With r2SCAN+rVV10 with HSE06 band edges, we obtain for a Fd-3m Ti2C(100)/P4/nmm CaHCl(001) stack (remark: this method failed a lab check: a barrier's change between two metals on one substrate) an electron barrier of 1.00 eV and a hole barrier of 3.92 eV.
With r2SCAN+rVV10, we obtain for F-43m BeS(110) on a Pm-3m SrTiO3(110) substrate a work of separation of 1.11 J/m², a shortest distance across of 1.53 Å and an interface dipole of 1.24 eV.
With r2SCAN, we obtain for Be_Ga at the InAs/GaSb(001) interface (1.33×10¹⁴ cm⁻²) a segregation energy (from the interior of GaSb) of -0.04 eV.
With r2SCAN+rVV10, we obtain for P-4m2 HgCdTe2(001) [zincblende (100)] on P-3m1 La2O3(0001) a work of separation of 0.37 J/m², a shortest distance across of 2.47 Å and an interface dipole of 0.52 eV.
With r2SCAN+rVV10 with HSE06 band edges, we obtain for a P4_2/mnm MgF2(100)/R-3m BaGeF6(11-20) stack a valence offset (film less substrate) of 0.25 eV and a conduction offset (film less substrate) of 1.33 eV.
With r2SCAN with HSE06 band edges, we obtain for a ZrRuSi/GaN(0001) Schottky junction (remark: this method failed its lab check) an electron barrier of 1.35 eV and a hole barrier of 1.80 eV.
With r2SCAN+rVV10 with HSE06 band edges, we obtain for an Ia-3 Pr2O3(110)/P-4m2 InGaP2(112) [zincblende (110)] stack (remark: 4f levels left out) a valence offset (film less substrate) of -2.42 eV and a conduction offset (film less substrate) of 0.85 eV.
Calculations on P4/nmm HfSiS(001) on F-43m BeS(100) with r2SCAN+rVV10 with HSE06 band edges (remark: this method failed a lab check: a barrier's change between two metals on one substrate) yield an electron barrier of 2.55 eV and a hole barrier of 1.52 eV.
With r2SCAN+rVV10 with HSE06 band edges, we obtain for P-4m2 InGaP2(112) [zincblende (110)] on I-42d CuGaSe2(110), fit 2 (remark: not checked against measurements) a valence offset (film less substrate) of -0.06 eV and a conduction offset (film less substrate) of 0.36 eV.
Calculations on a P4/nmm HfSiS(001)/F-43m GaAs(100) stack with r2SCAN+rVV10 with HSE06 band edges (remark: this method failed a lab check: a barrier's change between two metals on one substrate) yield an electron barrier of 1.39 eV and a hole barrier of -0.09 eV.
With r2SCAN+rVV10, we obtain for Fm-3m Ir(110) on Pm-3m Sr3BiN(110) (remark: this method failed a lab check: work of separation) a work of separation of 2.61 J/m².
Calculations on Cmcm TaB(010) on F-43m SiC(110) with r2SCAN+rVV10 (remark: this method failed a lab check: work of separation) yield a work of separation of 5.15 J/m².
With HSE06 + spin-orbit coupling, we obtain for the junction between In0.125Al0.875As and In0.5625Ga0.4375P on a (110) GaAs substrate an electron barrier from the first layer into the second of -0.003 eV, a hole barrier from the first layer into the second of 0.041 eV, a computed first layer's gap of 1.813 eV and a computed second layer's gap of 1.851 eV.
With HSE06 with r2SCAN's spin-orbit shift, we obtain for the PtSTe/PtTe2 vdW heterojunction a computed lower sheet's gap of 0.646 eV and a computed upper sheet's gap of 1.230 eV.
Calculations on a C2/m TaAs2(100)/F-43m SiC(110) stack with r2SCAN+rVV10 with HSE06 band edges (remark: this method failed a lab check: a barrier's change between two metals on one substrate) yield an electron barrier of 0.64 eV and a hole barrier of 1.58 eV.
With r2SCAN+rVV10, we obtain for I4_1/amd Sn(101) on a P-3m1 Sm2O2S(0001) substrate a shortest distance across of 2.29 Å and an interface dipole of 0.99 eV.